{"formula": "Al1 Hf2 Nb1", "sg": "Cmcm", "xc": "HSE06", "calculated energy band gap [eV]": 0.00}